When Hf randomly substituted for Ru in hexagonal Ru (space group P6₃/mmc, No. 194) (3.1 for every 100 atomic sites of the perfect crystal) is calculated with r²SCAN on PBEsol geometries, the approx. Ru share of PDOS(EF) is 98 % and the approx. Hf share of PDOS(EF) is 2 %.
We ran r²SCAN on PBEsol geometries on Rh randomly substituted for Ni in orthorhombic NiSi (space group Pnma, No. 62) (Ni-site fraction 24%, overall site fraction 12.0/100) (remark: a cell changed shape, which a film might not allow) and found that its approx. Ni share of PDOS(EF) is 63 %, its approx. Si share of PDOS(EF) is 18 % and its approx. Rh share of PDOS(EF) is 19 %.
We ran r²SCAN on PBEsol geometries on W randomly substituted for Al in cubic Al (space group Fm3̄m, No. 225) (5.8 for every 100 atomic sites of the perfect crystal) and found that its approx. Al share of PDOS(EF) is 57 % and its approx. W share of PDOS(EF) is 43 %.
When Ru randomly substituted for Ta in cubic Ta (space group Im3̄m, No. 229) (12.0 for every 100 atomic sites of the perfect crystal) is calculated with r²SCAN on PBEsol geometries, the approx. Ta share of PDOS(EF) is 93 % and the approx. Ru share of PDOS(EF) is 7 %.
We ran r²SCAN on PBEsol geometries on Zr randomly substituted for Ti in orthorhombic TiSi₂ (space group Fddd, No. 70) (Ti-site fraction 74%, overall site fraction 24.8/100) and found that its approx. Ti share of PDOS(EF) is 27 %, its approx. Si share of PDOS(EF) is 25 % and its approx. Zr share of PDOS(EF) is 48 %.